{"compound": "gas-phase addition of NH3 to WOF4 to form W(NH2)(OH)F4", "method": "ωB97X-D3(BJ)", "W Hirshfeld charge (product) [e]": 0.90}
{"compound": "the gas-phase dissociative electron attachment e⁻ + GaPhCl2 → GaPhCl⁻ + Cl", "method": "r²SCAN-D4//ωB97X-D3(BJ)", "remark": "not checked against measurements", "thermochemical threshold Eth(0 K) [eV]": 2.33}
{"compound": "gaseous WF5(SMe)", "system": "name: pentafluoro(methanethiolato)tungsten", "method": "binary-encounter-Bethe (BEB) theory on Hartree-Fock orbitals with an ωB97M-V threshold", "remark": "not checked against measurements; Hartree-Fock's electronic state may differ from DFT's", "maximum total electron ionization cross section σ_max [Å²]": 13.2, "electron energy at the ionization cross section maximum [eV]": 102}
{"compound": "bilayer WS2 on monolayer MoS2 with the bottom-to-top stacking sequence AbA/CaC/AcA", "system": "stacking notation starts at the bottom, capitals mark anions, common in-plane lattice imposed on the layers", "method": "rev-vdW-DF2 with spin-orbit coupling", "remark": "not checked against measurements", "E_VBM(Γ) − E_vac (top side) [eV]": -5.439, "proportion of the valence-band-edge state localised in layer 1 from the bottom [%]": 19, "proportion of the valence-band-edge state localised in layer 2 from the bottom [%]": 60, "proportion of the valence-band-edge state localised in layer 3 from the bottom [%]": 21, "CB edge position (0.53 of the way from the zone centre to K) vs. top vacuum level [eV]": -4.365, "wavefunction weight on layer 1 from the bottom at the conduction band edge Ec [%]": 42}